| formula | system | functional | remark | 0 K thermochemical threshold energy [eV] |
|---|---|---|---|---|
| gas-phase dissociative electron attachment e⁻ + In(CH2tBu)Cl2 → InCl2 + CH2tBu⁻ | - | r2SCAN-D4//ωB97X-D3(BJ) | not checked against measurements | 2.42 |
| RuBr⁻ formation by electron attachment to gas-phase RuOBr with loss of a neutral oxygen atom | - | r2SCAN-D4//ωB97X-D3(BJ) | not checked against measurements; a ground state's spin is unsure | 3.62 |
| gas-phase dissociative ionization e⁻ + InH2(iPr) → InH2 + iPr⁺ + 2 e⁻ | - | PBE0-D3(BJ)//ωB97X-D3(BJ) | not checked against measurements | 9.52 |
| the gas-phase ion-pair formation e⁻ + GeCl2(NEtMe) → GeCl2⁻ + NEtMe⁺ (rearranged) + e⁻ | - | ωB97M-V//ωB97X-D3(BJ) | not checked against measurements | 4.90 |
| the gas-phase ion-pair formation e⁻ + NiHBr → NiBr⁺ + H⁻ + e⁻ | - | ωB97M-V//ωB97X-D3(BJ) | not checked against measurements; a ground state's spin is unsure | 10.51 |
| gas-phase dissociative ionization e⁻ + SnMe2Br → SnMeBr⁺ + CH3 + 2 e⁻ | - | CCSD(T)//ωB97X-D3(BJ) | not checked against measurements | 9.83 |
| CO⁺ + Rh(NO) + 2e⁻ fragmentation channel of gas-phase Rh(CO)(NO) under electron impact | - | CCSD(T)//ωB97X-D3(BJ) | not checked against measurements; some of this molecule's thresholds have a large triples correction | 15.86 |
| gas-phase dissociative electron attachment e⁻ + InCl2(NMe2) → InCl2⁻ + NMe2 | - | r2SCAN-D4//ωB97X-D3(BJ) | not checked against measurements | -1.12 |
| gas-phase reaction e + In(O2CH)2 → In(O2CH) + O2CH⁺ + 2e with rearrangement of the cation | - | r2SCAN-D4//ωB97X-D3(BJ) | not checked against measurements | 9.95 |
| gas-phase ion-pair formation e⁻ + SnMe(OMe)3 → Sn(OMe)3⁻ + CH3⁺ + e⁻ | - | PBE0-D3(BJ)//ωB97X-D3(BJ) | not checked against measurements | 9.77 |
| gas-phase dissociative electron attachment e⁻ + TiCp2Cl → TiCpCl + Cp⁻ | - | B2GP-PLYP-D3(BJ)//ωB97X-D3(BJ) | not checked against measurements | 1.98 |
| the gas-phase dissociative electron attachment e⁻ + Mg(CF3)2 → Mg(CF3) + CF3⁻ | - | ωB97M-V//ωB97X-D3(BJ) | not checked against measurements | 1.04 |
| dissociation of gas-phase BF3(OH2) on electron capture into neutral F and a loose fragment complex of overall formula BF2(OH2)⁻ | - | PBE0-D3(BJ)//ωB97X-D3(BJ) | not checked against measurements | 5.76 |
| the gas-phase dissociative electron attachment e⁻ + CoCl2(OH) → CoCl(OH) + Cl⁻ | - | ωB97M-V//ωB97X-D3(BJ) | not checked against measurements | -1.75 |
| gas-phase dissociative electron attachment e⁻ + 1,4-C6H4F2 → C6H3F2⁻ (SMILES Fc1[c]cc(F)cc1) + H | parent molecule: 1,4-difluorobenzene | B2GP-PLYP-D3(BJ)//ωB97X-D3(BJ) | not checked against measurements | 2.91 |
| electron-impact cracking of CoCl3 gas to CoCl2⁺ + Cl + 2e⁻ | - | r2SCAN-D4//ωB97X-D3(BJ) | not checked against measurements | 12.49 |